First-principles data

Compound	Case	Functional	Remark	Result
slab model of the monoclinic Hf0.5Zr0.5O2 (100) surface (P21/c, free-standing, 6 cation layers)	Hf and Zr in alternate planes, with 2 NH3 taken up on each face per 27 Å² cell	HSE06 on r²SCAN+rVV10 geometries	not checked against measurements	surface energy (mean of both faces, relative to the crystal and free NH3 at 0 K) 0.6 J/m2; energy relative to the bulk monoclinic (P21/c) phase and free NH3 at 0 K 170.1 meV per cation; energy change from the bare film (per NH3 taken up, negative if favorable) -0.958 eV
slab model of the monoclinic ZrO2 (011) surface (P21/c, free-standing, 16 cation layers)	bare	r²SCAN+rVV10	not checked against measurements	surface energy (mean of both faces) 1.8 J/m2; energy relative to the bulk monoclinic (P21/c) phase 266.6 meV per cation; magnitude of the difference between its faces' vacuum levels 0.00 eV